[r2SCAN+rVV10] NaBiTe2 (space group R-3m): mh (∥ ab) = 0.55 m_0, hole effective mass along [001] = 1.5 m_0
[r2SCAN+U] Rb2NiPd3F12 (space group C2): hole mass along the b-axis = 1.1 m_0, hole effective mass at 9° from the normal to the ab plane = 17 m_0
[r2SCAN+rVV10] MgHg3Te4 (space group Pmn2_1): hole effective mass along [100] = 0.70 m_0, hole mass along the b-axis = 0.76 m_0, hole effective mass along [001] = 1.1 m_0
[r2SCAN+rVV10] (NH4)3(HSO4)(SO4) (space group C2): hole mass along the b-axis = 23 m_0
[r2SCAN+rVV10] C4H12O6P2 (space group P-1): hole mass along an axis tilted 20° from [1−1−1] = 1.9 m_0, hole mass along an axis tilted 25° from [110] = 3.2 m_0, hole mass along an axis tilted 6° from [01−1] = 14 m_0
[r2SCAN+rVV10] Ba3Sb2S7 (space group C2/c): hole mass along the b-axis = 2.0 m_0, hole effective mass mh* at 6° from [001] = 3.8 m_0, valence-band hole effective mass at an angle of 6° to the reciprocal axis a* = 16 m_0
[r2SCAN+rVV10] Hg2PCl2 (space group C2/m): hole band mass in a direction inclined at 11° to [100] = 0.71 m_0, hole mass along the b-axis = 1.3 m_0, hole effective mass at 11° from the normal to the ab plane = 3.2 m_0
[r2SCAN+rVV10] C18H18CuN8O16 (space group P-1): hole mass along an axis tilted 9° from [11−1] = 2.6 m_0, valence-band hole effective mass at an angle of 27° to the reciprocal axis a* = 11 m_0, hole mass along an axis tilted 8° from [011] = 29 m_0
[r2SCAN+rVV10] C22H24Cl4Cu2N6S2 (space group P-1): effective mass of holes at 8° to the ac-plane normal = 32 m_0, hole band mass in a direction inclined at 8° to [100] = 47 m_0
[r2SCAN] Sr11Os4O24 (space group C2/c): hole effective mass mh* at 17° from [001] = 12 m_0, hole mass along the b-axis = 22 m_0, valence-band hole effective mass at an angle of 17° to the reciprocal axis a* = 30 m_0
[r2SCAN+rVV10] KAg2AsCl6 (space group R3): mh (∥ ab) = 3.1 m_0, hole effective mass along [001] = 2.4 m_0
[r2SCAN+rVV10] C8H6Br2O4 (space group P2_1/c): hole effective mass mh* at 4° from [001] = 2.4 m_0, valence-band hole effective mass at an angle of 4° to the reciprocal axis a* = 4.6 m_0, hole mass along the b-axis = 5.7 m_0